* Nb₅Ni₄As₄ (I4/m, tetragonal): r²SCAN average interband ε₂ between 800 and 2500 nm 42
* BaPd₂SbP (I4/mmm, tetragonal): r²SCAN average interband ε₂ between 800 and 2500 nm 20
* Zr₂Ru₃Al (P4/mmm, tetragonal): r²SCAN average interband ε₂ between 800 and 2500 nm 14
* HfZrTa₂Sn₂ (I4mm, tetragonal): r²SCAN average interband ε₂ between 800 and 2500 nm 33
* TiRhPd (P63/mmc): r²SCAN average interband ε₂ between 800 and 2500 nm 24
* Pd₆Cu₅Te (Immm, orthorhombic): r²SCAN average interband ε₂ between 800 and 2500 nm 46
* Ag5Au2Ge (Pbam): r²SCAN average interband ε₂ between 800 and 2500 nm 49
* Au₅Zn₃ (Cmmm, orthorhombic): r²SCAN average interband ε₂ between 800 and 2500 nm 32
* Zr5GaSn3 (P63/mcm): r²SCAN average interband ε₂ between 800 and 2500 nm 25
* V₃Al₂ (C2/c, monoclinic): r²SCAN average interband ε₂ between 800 and 2500 nm 42
* Rh₃PtSi₂ (Pmc2₁, orthorhombic): r²SCAN average interband ε₂ between 800 and 2500 nm 43
* YHf₂B₆ (P6/mmm, hexagonal): r²SCAN average interband ε₂ between 800 and 2500 nm 7.0